Within HISS+SOC, Ga$_5$PAs$_4$ (Imm2, #44) is found to have an electron effective mass of 0.09 m_0. Within BEEF-vdW, AuCuIn2Te4 (I-4) is found to have a formation enthalpy of -0.2 eV per atom. Al$_4$Rh$_3$Ru (P4/mmm, #123) was studied in HSE06, where its formation enthalpy equals -1.3 eV per atom. Fe$_3$Cd$_2$Si (R-3m, #166) (+2.4% (0001) biaxial strain) was studied in HSE06, where its DOS near E$_F$ (about ±0.2 eV) equals 0.269 states/eV per atom, its spin polarization near E$_F$ equals -42.70 %, its largest local spin magnetic moment μ$_{spin}$ equals 3.024 μ_B and its mean in-plane stress σ$_∥$ (positive = tensile) equals 4.941 GPa. RuY$_2$Si (P4/mmm, #123) was studied in PBEsol (remark: without LO-TO splitting), where its top zone-centre optical mode equals 237 cm^-1. Within r2SCAN+rVV10, SeS (selenium monosulfide) (P1, #1) (+1.5% (010) biaxial strain) (remark: doubtful: it relaxed to a cell whose proportions differ from the given one's by over 8%) is found to have a calculated smallest valence-to-conduction band gap at the same k-point of 1.612 eV. Within HSE06, GaMg$_3$Ba$_2$ (R-3m, #166) is found to have a cell volume per atom of 31 A^3/atom. ZnCd$_3$S$_3$Te (P3m1, #156) was studied in BEEF-vdW, where its Hill shear modulus equals 14.54 GPa, its VRH Young's modulus equals 39.42 GPa, its C$_{11}$ equals 62.85 GPa, its C$_{12}$ equals 35.98 GPa, its C$_{13}$ equals 31.48 GPa and its C$_{33}$ equals 87.80 GPa.